Computed values

compound, space group, system, functional, remark, result
two-atom system of uncharged H and Sr in free space, -, "lowest state found, repulsive part of V(R), classical collision of moving Sr with stationary H, lab-frame projectile energy", scalar-relativistic r²SCAN, not checked against measurements, nuclear stopping cross section at 8792 eV 221 eV Å²; nuclear stopping cross section at 26377 eV 284 eV Å²; nuclear stopping cross section at 87925 eV 309 eV Å²; nuclear stopping cross section at 263774 eV 293 eV Å²
alpha-Al2O3, R-3c, Nb on Al's site, r2SCAN, -, "nearest-neighbour distance dNN of Nb (neighbour: O), charge +1 1.90 angstrom; off-center distance of the Nb dopant, charge state +1 0.10 angstrom; nearest-neighbour distance dNN of Nb (neighbour: O), charge 0 2.04 angstrom; off-center distance of the Nb dopant, charge state 0 0.10 angstrom; nearest-neighbour distance dNN of Nb (neighbour: O), charge -1 2.11 angstrom; off-center distance of the Nb dopant, charge state -1 0.04 angstrom"
Rh, Fm-3m, "isolated 1.76 nm thick (111) slab, 8-atomic-layer slab, ordered O adsorption on the top side at a coverage of 8 × 10¹⁴ atoms/cm², conduction along [1-21] at 300 K", r2SCAN, "not checked against measurements; magnetic here, unlike the bulk, perhaps spuriously; functionals differ widely on its moments", ballistic-limit G/W (chemical potential shift Δμ = -0.2 eV) 36.8 G₀/nm; ballistic-limit G/W (chemical potential shift Δμ = -0.1 eV) 36.2 G₀/nm; ballistic-limit G/W (chemical potential shift Δμ = +0.1 eV) 34.9 G₀/nm; ballistic-limit G/W (chemical potential shift Δμ = +0.2 eV) 34.4 G₀/nm
beta-Si3N4 (0001) surface bearing 6.0 NH2 and 6.0 NH per nm², -, "etch step (*N)2(*NH)SiF + HF(g) + H2O(g) → (*N)(*NH)SiF2 + *NH + H2O(g) (HF breaking the Si-N back bond (to *N), with H2O as the proton's relay), 1.50 nm² surface cell", r²SCAN+rVV10, the saddle covers only a later part of the step, lower-bound estimate of the imaginary harmonic frequency at the transition state 74 cm⁻¹